According to rev-vdW-DF2, a bilayer of α-In2Se3-type In2S3 (fourfold side down) on α-In2Se3-type In2S3 (fourfold side up) in AcBbA BcCaB stacking (sites lettered from the bottom, anions in capitals, in an applied vertical field D/ε0, positive upward, atoms held fixed) (remark: not checked against measurements) has a calculated band gap Eg under a 2 V/nm external electric field of 0.716 eV. At the rev-vdW-DF2 level, few-layer WS₂ (N = 3, stacking order AbA BcB AbA) (stacking listed bottom to top, anions in uppercase, under an out-of-plane electric field D/ε0, positive pointing up, fixed atomic positions) (remark: not checked against measurements) shows a calculated band gap Eg under a 2 V/nm external electric field of 1.097 eV. At the r2SCAN+rVV10 level, an R-type MoSi₂N₄ bilayer with AbBcBbA BcCaCcB stacking (stacking listed bottom to top, anions in uppercase, under an out-of-plane electric field D/ε0, positive pointing up, fixed atomic positions) (remark: not checked against measurements) shows a calculated band gap Eg under a 2 V/nm external electric field of 1.577 eV. At the rev-vdW-DF2 level, bilayer H-MoTe₂ with 3R-type AbA BcB stacking (stacking listed bottom to top, anions in uppercase, under an out-of-plane electric field D/ε0, positive pointing up, fixed atomic positions) (remark: not checked against measurements) shows a calculated band gap Eg under a 2 V/nm external electric field of 0.922 eV.